Cs1 La1 Mo2 O8 [P$\bar{3}$m1] by r2SCAN (remark: doubtful) => directionally averaged hole effective mass (harmonic mean) 3.905 m0
Cd1 Mg1 Pb4 S2 Se4 [Cm] by rSCAN => directionally averaged hole effective mass (harmonic mean) 0.329 m0
Li2 P1 Rb1 S1 Se3 [Cm] by r2SCAN => directionally averaged hole effective mass (harmonic mean) 1.225 m0, highest Gamma-point phonon wavenumber of the calculated cell 520.4 cm-1, Li$_2$RbPS$_4$–Li$_2$RbPSe$_4$ mixing energy (I$\bar{4}$2m endmembers as reference) 2.534 meV per atom
Cl1 Sc1 Se1 [F$\bar{4}$3m] by vdW-DF-C09 => directionally averaged hole effective mass (harmonic mean) 0.543 m0, C$_{11}$ 173.5 GPa, C$_{12}$ 22.26 GPa, C$_{44}$ -3.27 GPa
Cd3 Mg2 Se6 Zn1 [C222] by GLLB-SC => directionally averaged hole effective mass (harmonic mean) 0.404 m0
Al3 As1 P2 [P$\bar{4}$m2] by PBEsol => directionally averaged hole effective mass (harmonic mean) 0.337 m0, polycrystalline shear modulus in the Voigt-Reuss-Hill approximation 43.60 GPa, Young's modulus (Voigt–Reuss–Hill average) 111.1 GPa, C$_{11}$ 149.3 GPa, C$_{12}$ 34.80 GPa
Mg2 O8 P2 Sr1 [P$\bar{3}$] by r2SCAN (remark: doubtful) => directionally averaged hole effective mass (harmonic mean) 4.843 m0
BaIn2P2 [R-3m] by r2SCAN => directionally averaged hole effective mass (harmonic mean) 0.116 m0
Ag2 Al2 S3 Se1 [C2] by r2SCAN (remark: doubtful) => directionally averaged hole effective mass (harmonic mean) 1.159 m0
Hf1 Li2 Mg1 Se4 [P2/m] by r²SCAN+rVV10 => directionally averaged hole effective mass (harmonic mean) 0.424 m0
Cl1 K1 O2 [C2/c] by r2SCAN => directionally averaged hole effective mass (harmonic mean) 5.848 m0
Ba3 Cd2 Mg1 O6 [C2] by r2SCAN (remark: doubtful) => directionally averaged hole effective mass (harmonic mean) 5.357 m0